Calculated properties

TiVO4, sheet, +1.5% uniaxial strain in its plane, at right angles to a shortest lattice vector by PW91 -> density of states within about 0.2 eV of the Fermi energy 0.510 states/eV per atom, spin polarization near the Fermi level 99.92 %, largest atomic spin magnetic moment 0.859 Bohr magnetons
Cd3Ga2SnO8 (Cm) by r²SCAN+rVV10 -> electron effective mass m* 0.20 m_0
HfZr2TiO8 (C222), -1% uniaxial strain along [100] by r2SCAN meta-GGA -> electron effective mass m* 0.95 m_0
Cu1 Ga1 O4 Si1 (No. 12) by AM05 (remark: doubtful: it includes the strain energy of another functional's geometry) -> formation energy per atom -1.6 eV/atom
Se2 Ta1 Te2 W1 (No. 187), +0.8% uniaxial strain parallel to [1-100] by vdW-DF-C09 -> density of states within about 0.2 eV of the Fermi energy 0.544 states/eV per atom
Ge1 Mg3 N6 Si2 (No. 157) by DFT (PBEsol) (remark: doubtful) -> hole effective mass mh* harmonically averaged over directions 0.862 m_0
Co1 Mn1 Ni2 (No. 47) by DFT-LDA -> density of states within about 0.4 eV of the Fermi energy 1.382 states/eV per atom, largest atomic spin magnetic moment 2.692 Bohr magnetons
Ge1 Sb2 Se4, two-dimensional (2D) nanosheet by DFT (PBE) -> mean nearest-neighbour distance 2.791 angstrom, distance between the outermost atomic planes 10.57 angstrom, a 4.017 angstrom, mean first-shell distance at the Se site 2.924 angstrom
Au2 Br5 Cs2 I1 (No. 42) by PET-MAD-S 1.6 (machine-learned potential) -> cell volume per atom 36 A^3/atom
Al4 As1 P2 Sb1 (No. 38) by DFT (PBE) -> bulk modulus K 68 GPa
Ag1 Li1 S1 (No. 63), biaxially strained by -1% in the (010) plane by HSE06@PBE -> calculated band-gap energy 2.2 eV
S3 Se5 W4 (No. 6), applied [010]–[001] shear of +3.6% by r²SCAN+rVV10 -> hole effective mass mh* harmonically averaged over directions 0.708 m_0